Simulation summary

Calculations on gaseous Hf(OSi(OH)(OSiH3)2)(CH3)Cp2 with ωB97X-D3(BJ) yield an electric dipole moment of 2.12 D.

With r2SCAN, we obtain for Nb on Al's site at the antiphase boundary on (110) in IrAl (Pm-3m, #221) (displacement vector 1/2[1-11], after lateral displacement from the ideal structure) (remark: not checked against measurements; the reference site may not be converged) a ΔE_seg (site adjacent to the fault plane, nearest position, negative = segregation favored) of -1.249 eV.